Simulation summary

We ran a learned potential, at 300 K with vibrations, on a structure that the potential relaxed and DFT didn't on LiTcO4 (Fd-3m) and found that its volume at room temperature from a machine-learned potential including vibrational effects is 13.47 Å3/atom.